First-principles data

NbSi$_2$ in P6$_2$22, no. 180, freestanding 0.79 nm (10-10) film, atomic layers: 11, termination: Si on both faces, as-cut spacing to next Si layer: 0.66 Å
functional: PBEsol on rescaled r²SCAN geometries
density of states at the Fermi level: 0.466 states/(eV atom)